According to HSE06 ΔSCF on r²SCAN+rVV10 geometries, an N atom (in C6H19GaHfN3O2; bonded to 2 C and Hf; one of 3 alike) of the adsorbed product of the step Ga-O-H* + Hf(NMe2)4 → Ga-O-Hf(NMe2)3* + HNMe2 (earlier: GaMe3 binds at O-H and loses Me as CH4, then H2O replaces the grafted group's Me with OH, releasing CH4 (twice)) on α-cristobalite SiO2(101) with 4.9 single silanols per nm² (coverage 0.61 per nm²) (remark: not checked against measurements; the product may have lower forms) has a N 1s binding energy minus that of N bonded to 2 C and one Hf in Hf(NMe2)4 gas of 0.34 eV.